- TlTi2TaS6(0001) surface in P-31m: DFT-r2SCAN surface energy 0.1 J/m²
- KNdTe2 in R-3m: DFT-r2SCAN energy of formation -1.7 eV per atom
- AgBiS2 in Pnma: r²SCAN+rVV10 shear modulus 9 GPa, Young's modulus 26 GPa
- W9Tc11Zn3Si37 in P4mm: DFT-r2SCAN density 8.36 g/cm³, energy above competing phases 38 meV/atom, states at Fermi level 0.20 per eV per atom
- Ba3AgTeO6F in P2_1/m: DFT-r2SCAN energy of formation -2.3 eV per atom
- VP2O6 in C2/c: r²SCAN+U net moment 0.0 μB per atom
- NaAs4S6Br(011) surface in C2/m: HSE06, as a correction to r²SCAN+rVV10 (remark: a learned potential puts a cut that couldn't be used 0.10 J/m² lower) ionisation energy by HSE06 at the most stable face 6.51 eV, electron affinity by HSE06 4.33 eV
- LaNb3O6 in P6322: DFT-r2SCAN energy of formation -3.0 eV per atom
- La2NiCu2 in Cmcm: DFT-r2SCAN volume 22 Å³ per atom
- SmNiO3 in Pnma: r²SCAN+U (remark: 4f levels left out) calculated least direct gap 0.45 eV
- Ga15TcON15 in Cm: HSEsol density 6.26 g/cm³, energy above competing phases 126 meV/atom
- Ba13Ta16O48 in P-6m2, (10-11) surface: DFT-r2SCAN surface energy 1.0 J/m²